Simulation summary

- RaTcO3 in P6_3/mmc: HSE calculated least direct gap 3.15 eV
- Cu3AsO4 in I-42m: HSE06+D3 calculated least direct gap 0.70 eV, calculated band gap with spin-orbit coupling 0.52 eV, density 5.78 g/cm³, energy above competing phases 150 meV/atom
- gahnite (zinc aluminate): HSE calculated least direct gap 5.99 eV
- LiAlSiO4 in Pnma: r²SCAN calculated least direct gap 6.47 eV